rutile SnO2 (P42/mnm), Cd on Sn's site, charge 0, spin 1, about D2h symmetry, nucleus: Sn with 6 O at 2.06 Å, 7.07 Å from the atom with the most spin, mean of 2 alike
functional: DD-PBE0 on HSE06 geometries
remark: the isotropic part lacks core polarization
¹¹⁹Sn isotropic hyperfine parameter: 24.1 MHz
anisotropic part (A∥ − a)/2 of the ¹¹⁹Sn hyperfine interaction: -1.64 MHz